Calculated properties

cubic perovskite BaMoO3 (Pm-3m), +1% biaxial strain in the (110) plane
functional: DFT-PBEsol
ρ: 7.130 g/cm3
average nearest-neighbor distance ⟨dNN⟩: 2.175 angstrom
distance from oxygen to the closest atom in its first coordination shell: 2.010 angstrom
longest O bond length in the first coordination shell: 2.028 angstrom
lattice strain Δd/d0 of the (110) planes: -0.829 %
measured: unstrained BaMoO3 (perovskite type, Pm-3m): density = 7.079 g/cm³ (X-ray cell volume)